the study of adsorption in HSE06 (starting from r²SCAN's structures) run on TiNb4Mo3 (space group Im-3m, no. 229), (110) slab finished: energy of adsorption of CO from the Heyd–Scuseria–Ernzerhof (HSE06) functional = -2.84 eV
the study of adsorption in HSE06 (starting from r²SCAN+U's structures) run on claudetite II (arsenic(III) oxide) (space group P21/c, no. 14), (010) slab finished: energy of adsorption of CO from the Heyd–Scuseria–Ernzerhof (HSE06) functional = 0.02 eV
the study of adsorption in HSE06 (starting from r²SCAN's structures) run on Mo2BC (molybdenum borocarbide) (space group Cmcm, no. 63), (010) slab finished: energy of adsorption of CO from the Heyd–Scuseria–Ernzerhof (HSE06) functional = -1.397 eV
the study of adsorption in HSE06 (starting from r²SCAN's structures) run on Zr8C5 (space group R-3m), (01-12) surface finished: energy of adsorption of CO from the Heyd–Scuseria–Ernzerhof (HSE06) functional = -4.108 eV
the study of adsorption in HSE06 (starting from r²SCAN's structures) run on LaRhPdGe2 (space group I-4m2, no. 119), (001) slab finished: energy of adsorption of CO from the Heyd–Scuseria–Ernzerhof (HSE06) functional = -0.908 eV
the study of adsorption in HSE06 (starting from r²SCAN's structures) run on Ti2In2N (space group R-3m, no. 166), (0001) slab finished: energy of adsorption of CO from the Heyd–Scuseria–Ernzerhof (HSE06) functional = 0.00 eV
the study of adsorption in HSE06 (starting from r²SCAN+rVV10's structures) run on ordered InTe0.5Se0.5 (space group P-6m2, no. 187), (11-24) slab finished: energy of adsorption of CO from the Heyd–Scuseria–Ernzerhof (HSE06) functional = -0.29 eV
the study of adsorption in HSE06 (starting from r²SCAN's structures) run on BaNb4O6 (space group P4/mmm), (001) surface finished: energy of adsorption of CO from the Heyd–Scuseria–Ernzerhof (HSE06) functional = -0.818 eV